DFT results

Task: estimate the a fit to the RPA's screening (on r2SCAN's bands) result for defect chalcopyrite HgGa2Se4 (I-4).
Answer: inverse screening length μ 1.20 Å⁻¹

Q: What does a fit to the RPA's screening (on r2SCAN's bands) give for M-YTaO4?
A: The inverse screening length μ is 1.46 Å⁻¹.

Task: estimate the a fit to the RPA's screening (on r2SCAN's bands) result for MgZn4S5 (I-4).
Answer: inverse screening length μ 1.27 Å⁻¹

Task: estimate the a fit to the RPA's screening (on r2SCAN's bands) result for Y4Ti3SnO14 (R-3m).
Answer: inverse screening length μ 1.43 Å⁻¹

Q: What does a fit to the RPA's screening (on r2SCAN's bands) give for ZnInAsSe (R3m)?
A: The inverse screening length μ is 1.18 Å⁻¹.

Task: estimate the a fit to the RPA's screening (on r2SCAN's bands) result for 2H-LiTaS2.
Answer: inverse screening length μ 1.34 Å⁻¹

Task: estimate the a fit to the RPA's screening (on r2SCAN's bands) result for As2TeSe2 (C2/m).
Answer: inverse screening length μ 1.18 Å⁻¹

Q: What does a fit to the RPA's screening (on r2SCAN's bands) give for Ga8Al7BiAs8P8 (P1)?
A: The inverse screening length μ is 1.19 Å⁻¹.

Task: estimate the a fit to the RPA's screening (on r2SCAN's bands) result for monoclinic InGaO3.
Answer: inverse screening length μ 1.41 Å⁻¹

Q: What does a fit to the RPA's screening (on r2SCAN's bands) give for Ag2BeSnS4 (I-42m)?
A: The inverse screening length μ is 1.27 Å⁻¹.

Task: estimate the a fit to the RPA's screening (on r2SCAN's bands) result for HgZnTe2 (P-4m2).
Answer: inverse screening length μ 1.15 Å⁻¹

Q: What does a fit to the RPA's screening (on r2SCAN's bands) give for Cs2SiP2 (Ibam)?
A: The inverse screening length μ is 1.14 Å⁻¹.

Task: estimate the a fit to the RPA's screening (on r2SCAN's bands) result for Y2ZnS4 (Pnma).
Answer: inverse screening length μ 1.25 Å⁻¹

Task: estimate the a fit to the RPA's screening (on r2SCAN's bands) result for Bi2Ga4O9 (Pbam).
Answer: inverse screening length μ 1.36 Å⁻¹

Task: estimate the a fit to the RPA's screening (on r2SCAN's bands) result for MgGa2S4 (Imma).
Answer: inverse screening length μ 1.28 Å⁻¹

Task: estimate the a fit to the RPA's screening (on r2SCAN's bands) result for Mg2Al2Se5 (P-3m1).
Answer: inverse screening length μ 1.20 Å⁻¹

Task: estimate the a fit to the RPA's screening (on r2SCAN's bands) result for Mg3Si4O10(O2) (Cc).
Answer: inverse screening length μ 1.39 Å⁻¹

Q: What does a fit to the RPA's screening (on r2SCAN's bands) give for AgMgCdInTe4 (I-4)?
A: The inverse screening length μ is 1.12 Å⁻¹.

Q: What does a fit to the RPA's screening (on r2SCAN's bands) give for Zn3InGaO6 (R3m)?
A: The inverse screening length μ is 1.42 Å⁻¹.

Q: What does a fit to the RPA's screening (on r2SCAN's bands) give for AgPt2Se4 (P2/m)?
A: The inverse screening length μ is 1.27 Å⁻¹.

Q: What does a fit to the RPA's screening (on r2SCAN's bands) give for Ca4Mg3H14 (P-62m)?
A: The inverse screening length μ is 1.23 Å⁻¹.

Q: What does a fit to the RPA's screening (on r2SCAN's bands) give for alpha-P4S4 (C2/c)?
A: The inverse screening length μ is 1.25 Å⁻¹.

Q: What does a fit to the RPA's screening (on r2SCAN's bands) give for Ba3SnO4 (Pmn2_1)?
A: The inverse screening length μ is 1.30 Å⁻¹.

Q: What does a fit to the RPA's screening (on r2SCAN's bands) give for Sr4CaO5 (I4/m)?
A: The inverse screening length μ is 1.38 Å⁻¹.

Task: estimate the a fit to the RPA's screening (on r2SCAN's bands) result for BiAuO2 (P21/m).
Answer: inverse screening length μ 1.31 Å⁻¹

Q: What does a fit to the RPA's screening (on r2SCAN's bands) give for MgAl2O4 spinel (Fd-3m)?
A: The inverse screening length μ is 1.47 Å⁻¹.

Q: What does a fit to the RPA's screening (on r2SCAN's bands) give for Mg3Nb2O8 (C2/m)?
A: The inverse screening length μ is 1.41 Å⁻¹.

Q: What does a fit to the RPA's screening (on r2SCAN's bands) give for InGeSe (R-3m)?
A: The inverse screening length μ is 1.16 Å⁻¹.

Q: What does a fit to the RPA's screening (on r2SCAN's bands) give for SnSe2 (P2_1/c)?
A: The inverse screening length μ is 1.12 Å⁻¹.

Q: What does a fit to the RPA's screening (on r2SCAN's bands) give for MgCdZn2S4 (Pc)?
A: The inverse screening length μ is 1.24 Å⁻¹.

Q: What does a fit to the RPA's screening (on r2SCAN's bands) give for Ga4SbAs3 (P-43m)?
A: The inverse screening length μ is 1.18 Å⁻¹.

Q: What does a fit to the RPA's screening (on r2SCAN's bands) give for LaAgOS (P4/nmm)?
A: The inverse screening length μ is 1.36 Å⁻¹.